{"compound": "bare C54-TiSi2(001)", "system": "recoil ejection of Si from the surface, kick 25° from the outward normal at a random open azimuth to the Si atom, which has 4 Si-Ti and 3 Si-Si bonds to the surface and is outermost, 1.57 nm² cell at 0 K, one trajectory after a recoil of 8.072 eV", "method": "r²SCAN molecular dynamics", "kinetic energy of the Si along the normal (at 8.53 fs) [eV]": 6.24, "kinetic energy of the Si along the normal (at 16.09 fs) [eV]": 5.82, "kinetic energy of the Si along the normal (at 23.94 fs) [eV]": 5.29, "kinetic energy of the Si along the normal (at 32.19 fs) [eV]": 4.36, "kinetic energy of the Si along the normal (at 42.73 fs) [eV]": 3.11, "kinetic energy of the Si along the normal (at 54.36 fs) [eV]": 2.28}
{"compound": "β-Si3N4(10-10), initially bare, with 2 N replaced by 3 O at 3.0 per nm²", "system": "recoil ejection of Si from the surface, single MD trajectory, 22.08 eV outward normal recoil of Si (1 Si-N, 3 Si-O surface bonds, depth 1.04 Å below the top atom), cell area 1.32 nm², 0 K", "method": "r²SCAN molecular dynamics", "kinetic energy of the Si along the normal (at 42.68 fs) [eV]": 3.50, "kinetic energy of the Si along the normal (at 54.22 fs) [eV]": 2.38, "kinetic energy of the Si along the normal (at 67.65 fs) [eV]": 1.78, "kinetic energy of the Si along the normal (at 82.33 fs) [eV]": 1.53}